Calculations on interstitial H in amorphous In-Hf oxide (In:Hf = 5:1) (charge -1, as a hydroxyl whose O is bonded to In at 2.14 Å, Hf at 2.27 Å, In at 2.38 Å, with the next O 1.6 Å from H) with r²SCAN (remark: a learned potential made the glass; this method's wavenumbers just missed their lab check) yield a harmonic O-H stretch wavenumber of 3031 cm-1, a O-H bond length of 0.999 Å and a Bader charge of H of 0.61 e.
Calculations on F at the CSL interface of Cu(111) with two graphene layers (one solute atom per 0.66 nm², matched at 12:13 surface cells, rotated by 16.1°, graphene strained by -1.5% and -1.5%) with RPBE+D4 (remark: the same calculation in r2SCAN missed its lab check; an idealized interface, with no sites tried inside the graphene) yield a Rice-Wang change in the work of separation per solute atom (negative if embrittling) (solute on the graphene fracture surface) of 1.48 eV.
Calculations on a surface Hf atom (bonded to 5 O, and to O of the adsorbate; 2.0 Å below the adsorbate-free surface's top heavy atom) beside intact adsorbed EtOH on bare amorphous HfO2 (coverage 0.84 per nm²) with HSE06 ΔSCF on r2SCAN+rVV10 geometries (remark: its lab check passed, but had no case like this; one small patch, and a learned potential made the glass; at best metastable, as a reacted form is lower; less sure for a transition metal in a compound) yield a core-level Hf 4f7/2 binding-energy shift (relative to the substrate's own line) of 0.12 eV.
Calculations on Au on Ag's site at the 1/2⟨110⟩ edge dislocation in Ag (space group Fm-3m) (Burgers vector 1/2⟨110⟩, line along ⟨112⟩, glide plane (111), one defect per 9.9 Å of line) with GGA-PBEsol (remark: the same calculation in r2SCAN missed its lab check; only the best place tried, as it's hardly bound or is repelled) yield a binding energy to the dislocation (positive if they attract) of 0.01 eV.
Calculations on an extra Rh atom in amorphous CaMgSi2O6 (charge +3, Fermi level at mid-gap, mean over cells' lowest sites) with r²SCAN (remark: not checked against measurements; a learned potential made the glass) yield a solution energy (against bulk Rh) of 4.22 eV and a solution energy (against a free Rh atom) of -1.19 eV.
Calculations on an O atom (in Cl2MoO2; bonded to Mo) of reacted MoO2Cl2 (turned into Cl2FMoO2 (with F from the slab, on F and Sn)) on fluorinated (110) face of rutile-phase SnO2 carrying 4.7 terminal and 4.7 bridging fluorine atoms per square nanometer (θ = 0.78 nm⁻²) with HSE06 ΔSCF on r2SCAN+rVV10 geometries (remark: not checked against measurements; other products may be lower) yield a core-level O 1s binding-energy shift (relative to O bonded to Mo in gaseous MoO2Cl2) of -0.42 eV.
With r2SCAN+rVV10, we obtain for a Bi dopant on a Mg site (BiMg) in ordered Mg0.5Zn0.5Se (space group P-4m2) (alloy with an ordered atomic arrangement) a Bader charge of the Bi atom (defect charge +1) of 1.11 e.
With HSE06 on r2SCAN geometries, we obtain for a Ga atom (bonded to 4 O; 2.73 Å from the defect) at interstitial H (charge -1; as a hydroxyl; nearest metals Ga at 2.3 Å, In at 2.6 Å, In at 2.7 Å, Ga at 2.7 Å and Ga at 2.7 Å) in amorphous indium-gallium oxide (1:1 In:Ga) (remark: such values missed their lab check; a learned potential made the glass; metals trap two of the electrons, and in HSE06 such forms are almost never as stable as charge +1; includes a lasting rearrangement of the glass) a quadrupole coupling C_Q of ⁷¹Ga of 24.6 MHz.
Calculations on an N atom (bonded to 1 N at 1.65 Å, 2 Si at 1.75 to 1.86 Å and 1 Ga at 2.10 Å; 3.4 Å from the defect's centre; 1.3 Å into the amorphous Si3N4 from the interface at the metal face (0001) of Al0.25Ga0.75N) at an N dangling bond (backed by two Si and one Al) with Se in place of the N (charge +2; 1.4 Å into the amorphous Si3N4 from the interface at the metal face (0001) of Al0.25Ga0.75N) in a stack of Si3N4 on the polar faces of Al0.25Ga0.75N with PBEsol ΔSCF on HSE06 geometries (remark: atoms' shifts narrowly missed their lab check; one small model of the interface; includes a wider rearrangement of the stack; its carriers may lie in a trap of the stack's own; a bond of the stack has broken; a final state kept from drawing electrons into an empty level) yield a core-level N 1s binding-energy shift (relative to the same atom without the defect) of 2.89 eV, an initial-state part of the N 1s shift (relative to the same atom without the defect) of 3.26 eV and a final-state (screening) part of the N 1s shift (relative to the same atom without the defect) of -0.37 eV.
With rev-vdW-DF2, we obtain for the reaction HCOOH* → COOH* + H* on Ru(0001) precovered with 5.9 Cl per nm² (1.02 nm² cell) (remark: not checked against measurements) a reaction energy (each species adsorbed separately) of -0.24 eV.
Calculations on the N vacancy adjacent to a Ti dopant on a Si site (VN–TiSi) in β-Si3N4 (3-fold Si-coordinated N site, mean distance 1.73 Å, total magnetic moment 0 μB for q = +1 and 1 μB for q = 0) with r²SCAN (remark: such values missed their lab check) yield an emission width at 0 K (electron capture at charge +1) of 0.54 eV.
Calculations on an O atom (bonded to 1 Ga and 2 Zn; 3.99 Å from the defect) at an O vacancy (charge 0; the missing O was bonded to 1 In, 1 Ga and 1 Zn; nearest metals Ga at 1.6 Å, Zn at 1.8 Å, In at 2.5 Å, Zn at 3.2 Å and Ga at 3.3 Å) in amorphous In-Ga-Zn oxide (In:Ga:Zn = 1:2:1) with LAK on r2SCAN geometries (remark: such values missed their lab check; a learned potential made the glass) yield a quadrupole coupling C_Q of ¹⁷O of 4.84 MHz.
Calculations on an interstitial Ni atom adjacent to a substitutional S impurity (Ni_i–S_Si) in Si (energetically preferred configuration in each charge state) with HSE yield a lowest principal value of the elastic dipole (positive if it expands the crystal) (charge +2, Fermi level at the valence band top) of 1.8 eV, a middle principal value of the elastic dipole (positive if it expands the crystal) (charge +2, Fermi level at the valence band top) of 3.8 eV and a highest principal value of the elastic dipole (positive if it expands the crystal) (charge +2, Fermi level at the valence band top) of 7.0 eV.
Calculations on an In atom (neighbours O at 2.07, 2.07, 2.16, 2.18 and 2.26 Å; nearest metal Ga at 2.89 Å; 5.34 Å from the defect) at an O vacancy holding one H (charge 0; as H on metal; the missing O was bonded to 2 Ga and 1 Zn; nearest metals Ga at 2.0 Å, Zn at 2.0 Å, Ga at 2.1 Å, Ga at 3.4 Å and Zn at 3.9 Å) in amorphous phase of In-Ga-Zn-O with 1:3:2 cation stoichiometry with LAK on r2SCAN geometries (remark: not checked against measurements; a learned potential made the glass; the isotropic part lacks core polarization; this form is never the stable one in HSE06) yield an isotropic ¹¹⁵In hyperfine coupling of 63.7 MHz, a principal ¹¹⁵In hyperfine value (smallest in size) of 62.3 MHz, a principal ¹¹⁵In hyperfine value (middle in size) of 62.9 MHz and a principal ¹¹⁵In hyperfine value (largest in size) of 65.9 MHz.
Calculations on Hf on Al's site next to Zr on Al's site in α-Al2O3 (space group R-3c) (charge -1, spin 1/2, about C1 symmetry, nucleus: Zr with 6 O at 2.08 to 2.23 Å, part of the defect and with the most spin) with PBEsol on HSE06 geometries (remark: hardly checked against measurements for such a metal; the orbital term is left out, and may be large; the isotropic part lacks core polarization) yield an axial ⁹¹Zr hyperfine coupling b (A∥ = a + 2b) of 13.3 MHz.
Calculations on gaseous Zr(NMe2)(OH) (name: (dimethylamido)(hydroxo)zirconium) with binary-encounter-Bethe (BEB) theory on G0W0 levels//ωB97X-D3(BJ) (remark: not checked against measurements; a ground state's spin is unsure; spin-contaminated) yield a peak total electron-impact ionization cross section of 17.2 Å² and an electron energy at the peak of the ionization cross section of 68 eV.